Within r2SCAN, the (001) surface of CaMnGe (P4/nmm) (ending in Ca over Ge, from the bulk band edges) is found to have an IP of 2.3 eV.

Within r2SCAN+rVV10, monoclinic Ga2Ag2Te3S(11-1) (C2, no. 5) (terminated by S over Ga, from the bulk band edges) is found to have an IP of 5.4 eV.

Within r2SCAN+rVV10, orthorhombic MnBa2S3(101) (Pnma, no. 62) (terminated by Ba over 2 S and BaS, from the bulk band edges) is found to have an IP of 3.2 eV.

The (11-20) surface of ZnO (P63mc) (ending in ZnO over ZnO, from the bulk band edges) was studied in r2SCAN, where its IP equals 6.1 eV. In experiments on ZnO (zincite, P63mc), the ionisation energy is 7.8 eV (film, nanostructure, nanocrystalline coating, surface not cleaned in vacuum, XPS valence band edge).

tetragonal TiZrSr2O6(001) (I4/m, no. 87) (terminated by ZrTiO4 over Sr2O2, from the bulk band edges) was studied in HSE06, where its IP equals 6.6 eV.

Within HSE06, the (10-1) surface of Li2SeO4·H2O (P21) (ending in H over H, half a plane of O and LiO, from the bulk band edges) is found to have an IP of 8.0 eV.

Within r2SCAN, the (010) surface of ZnAs (Pbca) (ending in Zn over As, from the bulk band edges) is found to have an IP of 4.7 eV.

The (10-1) surface of Sr2NdSbO6 (P21/c) (ending in O over O and O, from the bulk band edges) was studied in r2SCAN (remark: 4f levels left out), where its IP equals 5.9 eV.

Within r2SCAN, rhombohedral RhNiF6(01-12) (R-3, no. 148) (terminated by a half-occupied layer of F over 2 F and NiRh, from the bulk band edges) is found to have an IP of 8.3 eV.

The (010) surface of Ho3GaO6 (Cmc21) (ending in 2 O over O, from the bulk band edges) was studied in r2SCAN (remark: 4f levels left out), where its IP equals 7.1 eV.

Within HSE06, rhombohedral Lu4Ba3O9(01-12) (R32, no. 155) (terminated by O over Ba, from the bulk band edges) is found to have an IP of 5.0 eV.

monoclinic MnBiGeO5(001) (C2/c, no. 15) (terminated by a half-occupied layer of Mn over O, from the bulk band edges) was studied in r2SCAN+U, where its IP equals 6.6 eV.

Within r2SCAN+rVV10, triclinic ordered GeSe0.25S0.75(001) (P-1, no. 2) (terminated by 2 Ge over 2 S, from the bulk band edges) is found to have an IP of 4.9 eV.

Within HSE06, orthorhombic HoTeO3Cl(010) (Pnma, no. 62) (terminated by O over HoTeOCl, from the bulk band edges) (remark: 4f levels left out) is found to have an IP of 8.2 eV.

Within HSE06, the (10-10) surface of K2GeF6 (P63mc) (ending in half a plane of K over F, from the bulk band edges) is found to have an IP of 9.2 eV.

Within HSE06, orthorhombic MgAg2GeS4(110) (Pmn2_1, no. 31) (terminated by Mg over S, from the bulk band edges) is found to have an IP of 6.1 eV.

The (10-11) surface of 9R-BaRuO3 (R-3m) (ending in BaO over Ba, from the bulk band edges) was studied in HSE06, where its IP equals 3.1 eV.

The (001) surface of Ba6Mg7F26 (Immm) (ending in Mg over 4 F and 3 Ba, from the bulk band edges) was studied in r2SCAN, where its IP equals 8.3 eV.

Within r2SCAN+rVV10, tetragonal SnZnAg2Te4(001) (I-4, no. 82) (terminated by a half-occupied layer of AgZn over 2 Te, from the bulk band edges) is found to have an IP of 5.0 eV.

rhombohedral RbSbF6(10-11) (R-3, no. 148) (terminated by a half-occupied layer of Rb over F, from the bulk band edges) was studied in r2SCAN, where its IP equals 8.4 eV.

Within r2SCAN, triclinic BiLaSrBaO6(001) (P-1, no. 2) (terminated by O over BaSr, O and 2 O, from the bulk band edges) is found to have an IP of 4.4 eV.

Within HSE06, monoclinic BiLuO4(010) (C2/c, no. 15) (terminated by 2 O over Lu, from the bulk band edges) is found to have an IP of 8.6 eV.

The (010) surface of C16H14CaN2O4 (C2/c) (ending in 2 H over 2 H and C2N2, from the bulk band edges) was studied in HSE06, where its IP equals 6.2 eV.

Within HSE06, columbite-type Nb2CaO6(010) (terminated by 2 O over 2 O and 2 O, from the bulk band edges) is found to have an IP of 8.7 eV.

monoclinic KAsOF4(001) (P2_1/c, no. 14) (terminated by 2 F over KF, from the bulk band edges) was studied in HSE06, where its IP equals 8.6 eV.

Within r2SCAN+rVV10, orthorhombic GaNaK2P2(101) (Ibam, no. 72) (terminated by P over K2NaGa, from the bulk band edges) is found to have an IP of 3.6 eV.

Within HSE06, orthorhombic Zn2BaO3(010) (Immm, no. 71) (terminated by Zn2BaO3 over Zn2BaO3, from the bulk band edges) is found to have an IP of 5.1 eV.

Within r2SCAN+rVV10, monoclinic Na2CaP2S6·8H2O(11-1) (C2/c, no. 15) (terminated by S over NaPS, from the bulk band edges) is found to have an IP of 6.1 eV.

orthorhombic HgBa2S3(101) (Pnma, no. 62) (terminated by Ba over S, S and S, from the bulk band edges) was studied in HSE06, where its IP equals 4.0 eV.

Within r2SCAN+U, monoclinic KNiGa2(PO4)3·2H2O(110) (C2/c, no. 15) (terminated by O over H, a half-occupied layer of O and P, from the bulk band edges) is found to have an IP of 7.8 eV.

orthorhombic WZn3N4(110) (Pmn2_1, no. 31) (terminated by Zn over N and Zn, from the bulk band edges) was studied in HSE06, where its IP equals 6.1 eV.

tetragonal AlGa2Ag3Se6(110) (I-4, no. 82) (terminated by 3 Se over Ag3GaAl2, from the bulk band edges) was studied in HSE06, where its IP equals 6.2 eV.